According to ωB97X-D3(BJ), gaseous Hmmp⁺ (doublet, cation of: 1-methoxy-2-methyl-2-propanol) has a min. Hirshfeld spin pop., single CH3 unit of 0.03, a highest Hirshfeld spin population among the CH3 groups of 0.06, a spin population from Hirshfeld analysis on the oxygen atom carrying no hydrogen of 0.23, a sum of Hirshfeld atomic spin populations over the CH2 group of 0.27, a spin population from Hirshfeld analysis on the carbon atom carrying no hydrogen of 0.21 and a sum of Hirshfeld atomic spin populations over the OH group of 0.16.